Task: estimate the DFT (r2SCAN) result for tetragonal SrTe3 (P4/mbm, No. 127) (remark: doubtful: the cell's symmetry or starting geometry may have kept it from a lower structure).
Answer: m_h* (harmonic average over directions) 0.296 m_e

Task: estimate the hybrid DFT (HSE06) result for rhombohedral MgCd2Zn2O5 (R3m, No. 160) ((10-10)-plane biaxial strain: +2%, cell clamped out of plane).
Answer: theoretical smallest direct gap 1.728 eV, energy relative to the unstrained structure 9.263 meV/atom and average in-plane stress (tensile positive) 5.259 GPa

Task: estimate the PET-OMat-S (machine-learned potential) result for NbWAl (Cmcm).
Answer: incompressibility 184 GPa

Task: estimate the PET-OMAD-S+D3(BJ) (machine-learned potential) result for monoclinic Ag2GaBTe2Se2 (C2, No. 5).
Answer: highest phonon frequency at q = 0 for the cell used in the calculation 543.2 1/cm and excess enthalpy over a mechanical mixture of I-4 Ag2GaBSe4 and I-4 Ag2GaBTe4 9.969 meV/atom